formula  symmetry  case  theory  remark  result
gamma-titanium monoaluminide  -  no grain boundaries, completely diffuse surface scattering, orientation average  r2SCAN + a Boltzmann size-effect model  not checked against measurements; its bulk resistivity comes from a calculation that missed its lab check  square-wire resistivity at 295 K and 5 nm linewidth 36.5 micro-ohm cm; square-wire resistivity at 295 K and 10 nm linewidth 26.8 micro-ohm cm; square-wire resistivity at 295 K and 20 nm linewidth 21.9 micro-ohm cm; square-wire resistivity at 295 K and 50 nm linewidth 19.1 micro-ohm cm
Cu  Fm-3m  dissolved Ni  optB86b-vdW on r2SCAN geometries  the same calculation in r2SCAN missed its lab check on differences between solutes  Q_vac (equilibrium, from the most stable site) 2.20 eV
silver ad-atom on a free-standing single sheet of hexagonal BN  -  -  r2SCAN+rVV10  -  ground-state charge for electron chemical potential at midgap 0.00 e
clean NiSi(010) slab (Miller indices referred to the Pnma cell with b shortest)  -  C atom (bonded to O and Mo; one of 4 alike) of intact adsorbed Mo(CO)6, at a coverage of 0.89/nm²  PBEsol ΔSCF on r2SCAN+rVV10 geometries  not checked against measurements; the thin slab distorts; the surface is metastable, as it has a lower form; at best metastable, as a reacted form is lower; a bond of the surface opens  chemical shift ΔEb of the C 1s photoelectron line after adding the work function of the surface without adsorbates, taking C attached to O and Mo in gas-phase Mo hexacarbonyl as zero -2.49 eV
amorphous In-Ga-Zn oxide (In:Ga:Zn = 5:1:3)  -  O atom (bonded to 3 In and 1 Zn at 1.99 to 2.31 Å), defect-free, quenched sample 2  HSE06 on r2SCAN geometries  such values missed their lab check; a learned potential made the glass  ¹⁷O quadrupole coupling constant (C_Q) 1.98 MHz
polar-face SiO2/4H-SiC interface model 3  -  C atom (bonded to 4 Si at 1.86 to 1.90 Å; 0.7 Å into the 4H-SiC from the interface at the C face (000-1) of 4H-SiC) in a stack  r2SCAN ΔSCF on HSE06 geometries  atoms' shifts narrowly missed their lab check; one small model of the interface  C 1s core-level shift with respect to the mean binding energy in the 4H-SiC interior 0.30 eV
CCHO adsorbed on Mo(111)  -  -  rev-vdW-DF2  this method missed its lab check  formation energy referenced to gas-phase CH4, H2O and H2 1.00 eV
an isolated pair of neutral Co and Pd atoms  -  lowest electronic state found, relative to the separate atoms  scalar-relativistic PBE0  not checked against measurements  interatomic potential energy U(r) at r = 0.3 Å 7937.1 eV; interatomic potential energy U(r) at r = 0.35 Å 5331.7 eV; interatomic potential energy U(r) at r = 0.4 Å 3699.1 eV; interatomic potential energy U(r) at r = 0.45 Å 2649.2 eV; interatomic potential energy U(r) at r = 0.5 Å 1947.8 eV; interatomic potential energy U(r) at r = 0.6 Å 1027.7 eV
F interstitial in amorphous InGaZnO4  -  fluoride site at q = -1, bond lengths F–Zn 2.03 and 2.06 Å, F–In 2.23 Å, EF at the CBM, relative to ½F2  HISS  a learned potential made the glass; not checked against measurements; one site in one model  defect formation energy E^f[X^q] for q = -1 -4.30 eV
Co(0001) with adsorbed CH3N(CH)CH2CN(CH3)CH3  -  -  RPBE//rev-vdW-DF2  the same calculation in rev-vdW-DF2 missed its lab check  formation energy referenced to gas-phase CH4, NH3 and H2 9.36 eV
gas-phase reaction NbCl5(NHMe2) → NbCl5 + HNMe2  -  -  r2SCAN-D4//PBE0-D3(BJ)  not checked against measurements  bond strength as the dissociation enthalpy at T = 298 K 110.3 kJ/mol
the aqueous cleavage of the Si-N bond of Si(NH2)3-NHSi(NH2)3 (a cluster model of silicon nitride) by acid hydrolysis with H3O⁺  -  3 further explicit waters, etchant at 1 mol/L, associative path  ωB97M-V/C-PCM//B3LYP-D4  this method missed its lab check; the change with temperature is unreliable; probably overstates the barrier, as another protonated group would leave first; another path, with a much lower barrier, may be taken instead; ωB97M-V's Si-N barriers are far below those from measured etch rates  log10 k (Eyring, per bond, k in s⁻¹, 80 °C, 1 M etchant) 4.2; log10 k (Eyring, per bond, k in s⁻¹, 160 °C, 1 M etchant) 6.0